Compound & Space group & Case & Theory & Remark & Result \\
\hline
(1 0 0) orthorhombic perovskite LaYO$_3$ surface & - & 12.1 Å thick film & LDA & - & E$_{vac}$ − E$_{VBM}$ 5.5 eV \\
AgFeF$_4$ & Cmcm, No. 63 & Fe-site Ru (RuFe), 1 of 6 replaced & r²SCAN & not the ground state; doubtful & calculated occupied-unoccupied gap 0.168 eV \\
Ta8Cr & I4/mmm & neutral Ta vacancy (14-fold site), 27-atom cell & HISS & - & density of states within about 0.4 eV of the Fermi energy 0.909 states/eV per atom \\
Ca6SiGeO2 & Fm-3m & - & PBEsol & doubtful: the cell and its end members may not have kept one structure & enthalpy of mixing ΔH$_{mix}$ from the Pm$\bar{3}$m end members Ca$_3$GeO and Ca$_3$SiO 0.024 meV per atom \\
LiFePb2O6 & R3 & neutral Li vacancy, 40-atom cell & PBEsol & - & density of states within about 0.4 eV of the Fermi energy 0.302 states/eV per atom; spin polarization P close to the Fermi level -67.16 %; total spin magnetic moment of the cell 5.913 Bohr magnetons; largest on-site spin moment 1.480 Bohr magnetons \\
ScMnRuSi$_2$ & I$\bar{4}$m2, No. 119 & - & HSE06 & - & density of states within about 0.2 eV of the Fermi energy 0.267 states/eV per atom; spin polarization P close to the Fermi level 14.26 %; largest on-site spin moment 3.515 Bohr magnetons \\
Sc8Ta & I4/mmm & neutral Sc interstitial, 27-atom cell & PBEsol & - & density of states within about 0.4 eV of the Fermi energy 1.382 states/eV per atom \\
(1 1 0) RhGaSb surface & F$\bar{4}$3m, No. 216 & 10.8 Å thick film & PET-OMat-S (machine-learned potential) & - & surface energy σ 0.8 J m-2 \\